We ran rev-vdW-DF2 on the reaction AlI* → Al* + I* on Al/Rh-terminated RhAl(110) precovered with 8.9 O per nm² (1.01 nm² cell) (remark: the surface itself rearranges; may include a further rebuilding of the surface) and found that its d(Al–I) at the transition state for the bond being cleaved is 2.97 Å, its rigid-slab imaginary frequency at the first-order saddle point, given as a positive number is 6 cm-1, its q_Bader(ads) at the TS is 1.99 e and its zero-point energy contribution to the forward activation barrier is 0.00 eV.
When the reaction Al(N(CH3)2)I2* → Al(N(CH3)2)I* + I* on Al/Cu-terminated η2-CuAl(001) (axes b < c < a) is calculated with rev-vdW-DF2, the d(Al–I) at the transition state for the bond being cleaved is 4.02 Å, the rigid-slab imaginary frequency at the first-order saddle point, given as a positive number is 21 cm-1, the q_Bader(ads) at the TS is -0.57 e and the zero-point energy contribution to the forward activation barrier is -0.02 eV.